First-principles data

reduced-density amorphous InGaZnO4 (ρ = 4.75 g cm⁻³), O atom (neighbours Ga at 1.92 Å (which has 3 O), Zn at 2.09 Å (4 O), In at 2.22 Å (4 O), In at 2.25 Å (5 O); 2.49 Å from the defect) at an O vacancy holding one H (charge +1; as H on metal; the missing O was bonded to 2 In and 1 Ga; nearest metals Ga at 1.7 Å, In at 2.0 Å, In at 2.4 Å, Ga at 3.3 Å and Zn at 3.8 Å); r²SCAN (remark: not checked against measurements; a learned potential made the glass; without the cell's charged background, about 0.2 eV higher per unit of positive charge; with the core hole its sign may differ); initial-state oxygen 1s core-electron binding energy minus its mean value in the film without defects: 0.86 eV; initial-state O 1s core-level binding energy shift relative to the same atom in the defect-free structure: 0.74 eV